Simulation summary

Within PBE, AsAlNP (R3m) is found to have a lowest optical phonon at the zone centre (negative if imaginary) of 118.3 cm⁻¹.
Li₄Mn₃O₆ (P1) was studied in r2SCAN, where its net moment equals 0.00 μB per atom.
Within PBE, Sc₂PBr (P4/mmm) is found to have a density of states within about 0.2 eV of the Fermi level of 1.202 states/eV per atom and a mean Fermi velocity of 2.625 10⁵ m/s.
Hf₃Si₅C₄Ge₄ (Pm) was studied in r2SCAN, where its calculated band gap equals 0.00 eV.